{"formula": "amorphous InGaZnO4", "case": "O atom (neighbours Ga at 1.84 Å (which has 3 O), In at 2.14 Å (6 O), In at 2.28 Å (6 O); 2.87 Å from the defect) at an O vacancy (charge +1; the missing O was bonded to 2 Ga and 1 Zn; nearest metals Ga at 1.8 Å, Ga at 1.8 Å, Zn at 2.4 Å, Ga at 3.9 Å and In at 3.9 Å)", "xc": "LAK on r²SCAN geometries", "remark": "a learned potential made the glass; this form is never the stable one in HSE06", "net s spin on the atom (in its PAW sphere) [electrons]": 0.004, "net p spin on the atom (in its PAW sphere) [electrons]": 0.077}